Simulation summary

crystal	symmetry	case	functional	remark	result
titanium nickel silicide (TiNiSi2)	#123	-	DFT (PBEsol)	-	unit-cell parameter a 3.773 angstrom; unit-cell parameter c 3.495 angstrom; density 5.433 g/cm^3; ⟨d_NN⟩ 2.571 angstrom; minimum first-shell distance around Ti 2.571 angstrom; largest Ti–ligand distance in the first coordination shell 2.668 angstrom
Al2InBN4	#156	-	rev-vdW-DF2	-	computed energy band gap 0.00 eV
ReMoS2Se2	-	sheet, +1.5% biaxial strain in its plane	PET-MAD-S 1.6 (machine-learned potential)	-	strain energy per atom 4.616 meV per atom; average in-plane stress (tensile positive) 1.579 N/m
sinoite (Si2N2O)	-	-	DFT (PBEsol)	without LO-TO splitting	top zone-centre optical mode 1053 cm⁻¹
LaOBiS2	#129	uniaxial strain ∥ [110]: +1.5%, transverse dimensions constant	PET-MAD-S 1.6+D3(BJ) (machine-learned potential)	-	lowest q = 0 optical phonon frequency ν_opt (minus sign if imaginary) -56.98 cm⁻¹
InGa3O6	Cm	-	DFT (PBE)	-	mean atomic volume 12.0 Å³/atom
L11 CuNi	-	-	r2SCAN meta-GGA	-	mean Fermi velocity ⟨v_F⟩ 3.700 10⁵ m/s
Ni5Au3	I4/mmm	-	EAM (force field)	-	lowest q = 0 optical phonon frequency ν_opt (minus sign if imaginary) 22.38 cm⁻¹
RuCoNi2 intermetallic	#9	-2.4% [100] uniaxial strain	DFT (PBE)	-	mean density of states in a window of roughly ±0.2 eV centred on E_F 1.463 states/eV per atom; spin polarization near the Fermi level -31.62 %; largest local magnetic moment (spin contribution) 1.593 μ_B; strain energy per atom 6.756 meV per atom; uniaxial normal stress (compression negative) -7.687 GPa
BeGeCTe	I212121	-1.6% uniaxial strain along [100]	r2SCAN meta-GGA	-	unit-cell parameter a 4.876 angstrom; b-axis lattice constant 5.049 angstrom; unit-cell parameter c 10.90 angstrom; density 5.476 g/cm^3; ⟨d_NN⟩ 2.087 angstrom; minimum first-shell distance around Te 2.541 angstrom
Mg4SnSe4Te	R3m	-	rev-vdW-DF2	-	m_h* (harmonic average over directions) 0.611 m_e
cubic perovskite AlYO3	-	-	MS2	-	computed minimum vertical band gap 3.789 eV
Ga3PAsSb	Imm2	+1.2% uniaxial strain along [001]	DFT (PBEsol)	-	largest Sb–ligand distance in the first coordination shell 2.595 angstrom; ⟨ε_⊥⟩ -0.362 %
Na2Mg5Sn3 intermetallic	#139	(001) in-plane biaxial strain of +1.5%	DFT (PBEsol)	-	unit-cell parameter a 4.727 angstrom; unit-cell parameter c 23.04 angstrom; density 3.378 g/cm^3; ⟨d_NN⟩ 2.981 angstrom; minimum first-shell distance around Mg 2.861 angstrom; largest Mg–ligand distance in the first coordination shell 3.545 angstrom
W4Te3S5	-	isolated sheet, biaxial strain ε_∥ = +1.5%	WC	doubtful	WF 5.12 eV
lithium scandium iridium oxide (LiScIr4O8)	#216	-	DFT-LDA	doubtful: it includes the strain energy of another functional's geometry	formation energy -1.36 eV/atom